DFT results

Within PBEsol, ordered Sn₀.₇₅Ge₀.₂₅O₂ (Immm) (-2.4% (001) biaxial strain) is found to have a strong-absorption onset (α = 10 μm⁻¹) of 3.706 eV, a spectral reflectance at 589 nm of 14.38 %, a n(589 nm) of 2.221, a 589 nm extinction coefficient of 0.030, a n(193 nm) of 2.353 and a 193 nm extinction coefficient of 0.645. MgSb4O8 (P-1) (on the lattice of MgBi4O8) was studied in r²SCANh, where its strong-absorption onset (α = 10 μm⁻¹) equals 3.153 eV, its spectral reflectance at 589 nm equals 17.54 %, its n(589 nm) equals 2.442, its 589 nm extinction coefficient equals 0.000, its n(193 nm) equals 2.099 and its 193 nm extinction coefficient equals 1.349. Cl₆Fr₂KSc (Fm-3m) (cell parameters taken from Fr₂KAlCl₆) was studied in PBEsol, where its strong-absorption onset (α = 10 μm⁻¹) equals 4.411 eV, its spectral reflectance at 589 nm equals 9.785 %, its n(589 nm) equals 1.910, its 589 nm extinction coefficient equals 0.000, its n(193 nm) equals 1.980 and its 193 nm extinction coefficient equals 0.795. Bi₂O₅Sn (Cmc2₁) was studied in PBEsol, where its strong-absorption onset (α = 10 μm⁻¹) equals 2.854 eV, its spectral reflectance at 589 nm equals 21.70 %, its n(589 nm) equals 2.740, its 589 nm extinction coefficient equals 0.100, its n(193 nm) equals 2.532 and its 193 nm extinction coefficient equals 1.585. In experiments on unstrained NaAlW2O8 (orthorhombic), the refractive index is 1.702 (at 589 nm, greatest principal value). NaAlW2O8 (P-3m1) (on the lattice of InAlW2O8) was studied in PBEsol0, where its strong-absorption onset (α = 10 μm⁻¹) equals 7.106 eV, its spectral reflectance at 589 nm equals 7.008 %, its n(589 nm) equals 1.720, its 589 nm extinction coefficient equals 0.000, its n(193 nm) equals 2.127 and its 193 nm extinction coefficient equals 0.000. Within HSE06, CoPS (Pmn2₁) is found to have a strong-absorption onset (α = 10 μm⁻¹) of 2.368 eV, a spectral reflectance at 589 nm of 36.37 %, a n(589 nm) of 4.025, a 589 nm extinction coefficient of 0.231, a n(193 nm) of 2.420 and a 193 nm extinction coefficient of 1.906. AgCl₆RbSi (P312) (at p = 2 GPa) was studied in DD-r²SCANH, where its strong-absorption onset (α = 10 μm⁻¹) equals 8.207 eV, its spectral reflectance at 589 nm equals 5.985 %, its n(589 nm) equals 1.648, its 589 nm extinction coefficient equals 0.000, its n(193 nm) equals 1.818 and its 193 nm extinction coefficient equals 0.015. Within HSE06, Ag2ZnSiO4 (I-4) is found to have a strong-absorption onset (α = 10 μm⁻¹) of 4.772 eV, a spectral reflectance at 589 nm of 10.10 %, a n(589 nm) of 1.932, a 589 nm extinction coefficient of 0.000, a n(193 nm) of 2.047 and a 193 nm extinction coefficient of 0.364. Within PBEsol, ordered Mg₀.₂₅Cd₀.₅Hg₀.₂₅S (I-42m) (+1.6% [100] uniaxial strain) is found to have a strong-absorption onset (α = 10 μm⁻¹) of 2.609 eV, a spectral reflectance at 589 nm of 22.37 %, a n(589 nm) of 2.761, a 589 nm extinction coefficient of 0.288, a n(193 nm) of 2.105 and a 193 nm extinction coefficient of 1.510. Within LDA, Zr2N2Te (Immm) (+3% biaxial strain in the (001) plane) is found to have a strong-absorption onset (α = 10 μm⁻¹) of 2.256 eV, a spectral reflectance at 589 nm of 36.43 %, a n(589 nm) of 4.004, a 589 nm extinction coefficient of 0.393, a n(193 nm) of 2.094 and a 193 nm extinction coefficient of 1.727. ordered Mg₀.₅Hg₀.₅GeP₂ (I-4) was studied in PBEsol, where its strong-absorption onset (α = 10 μm⁻¹) equals 1.785 eV, its spectral reflectance at 589 nm equals 45.23 %, its n(589 nm) equals 4.541, its 589 nm extinction coefficient equals 1.568, its n(193 nm) equals 1.441 and its 193 nm extinction coefficient equals 2.385. In₆S₃Se₂Te (P3m1) was studied in SCAN0, where its strong-absorption onset (α = 10 μm⁻¹) equals 3.727 eV, its spectral reflectance at 589 nm equals 21.98 %, its n(589 nm) equals 2.761, its 589 nm extinction coefficient equals 0.100, its n(193 nm) equals 2.398 and its 193 nm extinction coefficient equals 2.121. CsMgBiCl6 (P312) (at 3 GPa) was studied in HSE06, where its strong-absorption onset (α = 10 μm⁻¹) equals 5.108 eV, its spectral reflectance at 589 nm equals 8.787 %, its n(589 nm) equals 1.843, its 589 nm extinction coefficient equals 0.000, its n(193 nm) equals 2.415 and its 193 nm extinction coefficient equals 0.809. Within r2SCAN, Al₂As₃Ga₂N (P-4m2) (+1.5% (001) biaxial strain) is found to have a strong-absorption onset (α = 10 μm⁻¹) of 1.841 eV, a spectral reflectance at 589 nm of 30.66 %, a n(589 nm) of 3.346, a 589 nm extinction coefficient of 0.642, a n(193 nm) of 1.719 and a 193 nm extinction coefficient of 2.801. Experiment gives CaZrO3 (orthorhombic perovskite, Pnma) a refractive index of 2.06 (at 589 nm, greatest principal value). CaZrO3 (Amm2) was studied in HSE06, where its strong-absorption onset (α = 10 μm⁻¹) equals 6.295 eV, its spectral reflectance at 589 nm equals 9.901 %, its n(589 nm) equals 1.918, its 589 nm extinction coefficient equals 0.000, its n(193 nm) equals 2.604 and its 193 nm extinction coefficient equals 0.201. Within HSE06, ordered ScTa₀.₅Nb₀.₅O₄ (P2) is found to have a strong-absorption onset (α = 10 μm⁻¹) of 5.593 eV, a spectral reflectance at 589 nm of 13.46 %, a n(589 nm) of 2.159, a 589 nm extinction coefficient of 0.000, a n(193 nm) of 2.990 and a 193 nm extinction coefficient of 0.976. Within HSE06+D3(BJ), F₂O₃Te₂ (P-1) (+2.4% [100] uniaxial strain) is found to have a strong-absorption onset (α = 10 μm⁻¹) of 4.966 eV, a spectral reflectance at 589 nm of 11.58 %, a n(589 nm) of 2.031, a 589 nm extinction coefficient of 0.000, a n(193 nm) of 2.182 and a 193 nm extinction coefficient of 1.133. Within HSE06, CdLi₂S₂Se₂Si (Cc) is found to have a strong-absorption onset (α = 10 μm⁻¹) of 4.114 eV, a spectral reflectance at 589 nm of 15.45 %, a n(589 nm) of 2.295, a 589 nm extinction coefficient of 0.000, a n(193 nm) of 2.358 and a 193 nm extinction coefficient of 1.302. Within PBEsol, LuMoN₃ (Ama2) is found to have a strong-absorption onset (α = 10 μm⁻¹) of 1.788 eV, a spectral reflectance at 589 nm of 33.43 %, a n(589 nm) of 3.574, a 589 nm extinction coefficient of 0.745, a n(193 nm) of 2.013 and a 193 nm extinction coefficient of 1.793. Experimentally, unstrained AgGaSe2 (chalcopyrite, I-42d) has a refractive index of 2.57. Within HSE06, chalcopyrite AgGaSe₂ ([001], [110] shear strain component = +3.38%) is found to have a strong-absorption onset (α = 10 μm⁻¹) of 2.956 eV, a spectral reflectance at 589 nm of 22.41 %, a n(589 nm) of 2.779, a n(193 nm) of 2.280 and a 193 nm extinction coefficient of 1.490. Within rev-vdW-DF2, orthorhombic S₂Si (Ibam) (ε_biax = -4.5% in the (010) plane, all other strains zero) (remark: doubtful: it relaxed to a cell whose proportions differ from the given one's by over 8%) is found to have a strong-absorption onset (α = 10 μm⁻¹) of 3.732 eV, a spectral reflectance at 589 nm of 18.42 %, a n(589 nm) of 2.504, a 589 nm extinction coefficient of 0.000, a n(193 nm) of 2.735 and a 193 nm extinction coefficient of 1.839. Within evGW0@r²SCAN, cubic perovskite CdCsF₃ (Pm-3m) is found to have a strong-absorption onset (α = 10 μm⁻¹) of 8.614 eV, a spectral reflectance at 589 nm of 3.910 %, a n(589 nm) of 1.493, a 589 nm extinction coefficient of 0.000, a n(193 nm) of 1.588 and a 193 nm extinction coefficient of 0.000. K₆OSe₂ (P-3m1) was studied in DSH, where its strong-absorption onset (α = 10 μm⁻¹) equals 4.694 eV, its spectral reflectance at 589 nm equals 8.220 %, its n(589 nm) equals 1.804, its 589 nm extinction coefficient equals 0.000, its n(193 nm) equals 2.574 and its 193 nm extinction coefficient equals 0.494. Within LAK, As₂BaGeO₈ (C2/m) (+1.6% (001) biaxial strain) is found to have a strong-absorption onset (α = 10 μm⁻¹) of 5.055 eV, a spectral reflectance at 589 nm of 8.313 %, a n(589 nm) of 1.810, a 589 nm extinction coefficient of 0.000, a n(193 nm) of 2.054 and a 193 nm extinction coefficient of 0.420. ordered Mg₀.₂Cd₀.₄Zn₀.₄O (I-4m2) was studied in r²SCAN+rVV10, where its strong-absorption onset (α = 10 μm⁻¹) equals 2.543 eV, its spectral reflectance at 589 nm equals 13.15 %, its n(589 nm) equals 2.052, its 589 nm extinction coefficient equals 0.370, its n(193 nm) equals 1.912 and its 193 nm extinction coefficient equals 0.568. Within PBEsol, AlGeP (P3m1) is found to have a strong-absorption onset (α = 10 μm⁻¹) of 2.161 eV, a spectral reflectance at 589 nm of 38.61 %, a n(589 nm) of 4.242, a 589 nm extinction coefficient of 0.397, a n(193 nm) of 1.084 and a 193 nm extinction coefficient of 2.629. Cl₆CsI (R-3) (-4.5% (0001) biaxial strain) was studied in r2SCAN, where its strong-absorption onset (α = 10 μm⁻¹) equals 2.682 eV, its n(589 nm) equals 2.644, its 589 nm extinction coefficient equals 0.000, its n(193 nm) equals 0.851 and its 193 nm extinction coefficient equals 0.000. ordered Cd₀.₅Mg₀.₅Se₀.₇₅Te₀.₂₅ (P3m1) was studied in PBE0, where its strong-absorption onset (α = 10 μm⁻¹) equals 3.892 eV, its spectral reflectance at 589 nm equals 16.65 %, its n(589 nm) equals 2.378, its 589 nm extinction coefficient equals 0.022, its n(193 nm) equals 2.588 and its 193 nm extinction coefficient equals 1.527. Ge₅Mg₂O₈Zn (P4mm) (at p = 2 GPa) was studied in B3LYP, where its strong-absorption onset (α = 10 μm⁻¹) equals 4.183 eV, its spectral reflectance at 589 nm equals 15.73 %, its n(589 nm) equals 2.315, its 589 nm extinction coefficient equals 0.000, its n(193 nm) equals 2.480 and its 193 nm extinction coefficient equals 1.354. Within SCAN0, AuRhO2 (R-3m) (+3.6% shear strain between [1-100] and [0001]) is found to have a strong-absorption onset (α = 10 μm⁻¹) of 3.462 eV, a spectral reflectance at 589 nm of 25.88 %, a n(589 nm) of 3.071, a 589 nm extinction coefficient of 0.000, a n(193 nm) of 2.360 and a 193 nm extinction coefficient of 2.266. Experiment gives Si (Fd-3m) a refractive index of 3.45 (300 K). diamond cubic Si (Fd-3m) was studied in optPBE-vdW, where its strong-absorption onset (α = 10 μm⁻¹) equals 2.605 eV, its spectral reflectance at 589 nm equals 39.70 %, its n(589 nm) equals 4.407, its 589 nm extinction coefficient equals 0.000, its n(193 nm) equals 0.796 and its 193 nm extinction coefficient equals 2.615. Within PBEsol, Sr3PSb (Pmmn) is found to have a strong-absorption onset (α = 10 μm⁻¹) of 1.624 eV, a spectral reflectance at 589 nm of 39.63 %, a n(589 nm) of 3.723, a 589 nm extinction coefficient of 1.537, a n(193 nm) of 1.157 and a 193 nm extinction coefficient of 1.632.